First-principles data

Task: estimate the HSE06 result for Sc<sub>4</sub>PdGa<sub>3</sub> (space group P4/mmm, No. 123).
Answer: D(E) averaged from about 0.4 eV below to about 0.4 eV above E<sub>F</sub> 0.360 states/eV per atom